First-principles data

ωB97X-D3(BJ) run on gas-phase reaction MoOCl4 + Si(NH2)(OSiH3)3 → MoO(NHSi(OSiH3)3)Cl3 + HCl, second reactant: a molecular model of an amino group on oxide; surface modeled: silicon oxynitride finished: activation entropy at 298 K and 1 bar (from separated reactants, singlet path) = -214.0 J/(mol K), zero-point contribution to the activation enthalpy (from separated reactants, singlet path) = -6.4 kJ/mol
ωB97X-D3(BJ) run on gas-phase reaction Mo(CO)5 + SiH3NHSiH3 → MoH(N(SiH3)2)(CO)5, second reactant: a molecular model of an imide bridge; surface modeled: silicon nitride finished: activation entropy at 298 K and 1 bar (from separated reactants, singlet path) = -189.0 J/(mol K), zero-point contribution to the activation enthalpy (from separated reactants, singlet path) = -8.1 kJ/mol
ωB97X-D3(BJ) run on protolysis reaction WCl5(g) + HN(CH3)2(g) → W(N(CH3)2)Cl4(g) + HCl(g) finished: activation entropy at 298 K and 1 bar (from separated reactants, doublet path) = -171.5 J/(mol K), zero-point contribution to the activation enthalpy (from separated reactants, doublet path) = -8.5 kJ/mol
ωB97X-D3(BJ) run on the gas-phase protolysis Pt(MeCp)(CH3)3 + HN(CH3)2 → Pt(N(CH3)2)(MeCp)(CH3)2 + CH4 finished: activation entropy at 298 K and 1 bar (from separated reactants, singlet path) = -186.3 J/(mol K), zero-point contribution to the activation enthalpy (from separated reactants, singlet path) = -12.0 kJ/mol
ωB97X-D3(BJ) run on homogeneous gas reaction in which WO2Cl2 and Zn(C2H5)2 swap ligands to yield WO2(C2H5)Cl and Zn(C2H5)Cl finished: activation entropy at 298 K and 1 bar (from separated reactants, singlet path) = -186.8 J/(mol K), zero-point contribution to the activation enthalpy (from separated reactants, singlet path) = 3.2 kJ/mol
ωB97X-D3(BJ) run on gas-phase reaction Hf(CH3O)3Cp + SiH(OSiH3)3 → Hf(Si(OSiH3)3)(CH3O)2Cp + CH3OH, second reactant: a molecular model of a hydride; surface modeled: silica finished: activation entropy at 298 K and 1 bar (from separated reactants, singlet path) = -224.8 J/(mol K), zero-point contribution to the activation enthalpy (from separated reactants, singlet path) = 0.8 kJ/mol
ωB97X-D3(BJ) run on gas-phase reaction SiCl3(CH2CH2CH3) + cyclo[CH2SiH2CH2SiH2] → SiCl2(CH2CH2CH3)(CH2SiH2CH2SiH2Cl), second reactant: a molecular model of a carbosilane ring of two Si; surface modeled: a low-k organosilicate finished: activation entropy at 298 K and 1 bar (from separated reactants, singlet path) = -196.6 J/(mol K), zero-point contribution to the activation enthalpy (from separated reactants, singlet path) = 9.2 kJ/mol
ωB97X-D3(BJ) run on homogeneous gas reaction in which AlH(CH3)2 and SiH2Cl2 swap ligands to yield AlH2(CH3) and SiHCl2CH3 finished: activation entropy at 298 K and 1 bar (from separated reactants, singlet path) = -190.0 J/(mol K), zero-point contribution to the activation enthalpy (from separated reactants, singlet path) = 12.3 kJ/mol
ωB97X-D3(BJ) run on the gas-phase abstraction Rh(EtCp)(chd) + H → Rh(cyclo[C(CHCH3)CHCHCHCH])(chd) + H2, chd: 1,3-cyclohexadiene finished: activation entropy at 298 K and 1 bar (from separated reactants, doublet path) = -87.0 J/(mol K), zero-point contribution to the activation enthalpy (from separated reactants, doublet path) = -7.6 kJ/mol
ωB97X-D3(BJ) run on protonolysis reaction BCl3(g) + HI(g) → BCl2I(g) + HCl(g) finished: activation entropy at 298 K and 1 bar (from separated reactants, singlet path) = -133.4 J/(mol K), zero-point contribution to the activation enthalpy (from separated reactants, singlet path) = -3.6 kJ/mol
ωB97X-D3(BJ) run on the gas-phase insertion SiH2Cl2 + SiF2 → SiHCl2SiHF2 finished: activation entropy at 298 K and 1 bar (from separated reactants, singlet path) = -159.9 J/(mol K), zero-point contribution to the activation enthalpy (from separated reactants, singlet path) = 0.7 kJ/mol
ωB97X-D3(BJ) run on protonolysis reaction Zn(CH3)2(g) + HCOOH(g) → Zn(HCOO)(CH3)(g) + CH4(g) finished: activation entropy at 298 K and 1 bar (from separated reactants, singlet path) = -157.2 J/(mol K), zero-point contribution to the activation enthalpy (from separated reactants, singlet path) = -6.6 kJ/mol